We ran PBEsol ΔSCF on r2SCAN+rVV10 geometries on a C atom (in C2H6N; bonded to 3 H and N; one of 2 alike) of reacted SiH(NMe2)3 (split into C4H13N2Si (on Si) and C2H6N (on Si)) on bare Si(100), with buckled dimers (p(2×2)) (coverage 0.85 per nm²) (remark: its lab check passed, but had no case like this; other products may be lower) and found that its C 1s core-level binding energy (CLBE, from the surface's pre-adsorption vacuum level, aligned to one measured peak) is 290.57 eV.